{"compound": "Al2NP", "space_group": "R-3m, #166", "system": "ε_[1-100] = +0.75%, uniaxial", "method": "PET-OMat-S (machine-learned potential)", "atomic volume [Å^3/atom]": 12}
{"compound": "SnGe2Si3N8", "space_group": "C2", "system": "-2% biaxial strain in the (001) plane", "method": "SevenNet-l3i5 (machine-learned potential)", "atomic volume [Å^3/atom]": 11}
{"compound": "YGa3N4", "space_group": "Cmmm", "method": "MACE-MPA-0 (machine-learned potential)", "atomic volume [Å^3/atom]": 11}
{"compound": "Al2BiLaO6", "space_group": "R32, #155", "system": "P = 7.5 GPa", "method": "DFT-PBEsol", "atomic volume [Å^3/atom]": 10}